The reaction N-H* + Zr(NMe2)4 → N-Zr(NMe2)3* + HNMe2 (first ligand exchange) on β-Si₃N₄(0001) substrate with reactive-site densities of 6.0 NH₂/nm² and 6.0 NH/nm² (1.50 nm² cell) was studied in r2SCAN+rVV10, where its R(H-N) in the transition-state geometry, new bond equals 1.27 angstrom, its R(Zr-N) in the transition-state geometry, new bond equals 2.46 angstrom, its R(N-H) in the transition-state geometry, bond broken equals 1.34 angstrom, its R(Zr-N) in the transition-state geometry, bond broken equals 2.25 angstrom and its lower bound on the size of the imaginary frequency along the reaction coordinate at the TS equals 1203 cm^-1.